Q: What does PBE+D3(BJ) give for trigonal HfSSe (P3m1) (-4.5% [0001] uniaxial strain)?
A: The mean transverse strain ε_trans is 0.399 %.

Q: What does GGA-PBEsol give for Ta4OsFe2Ir (R-3m) (-3.6% uniaxial strain along [0001])?
A: The mean transverse strain ε_trans is 1.297 %.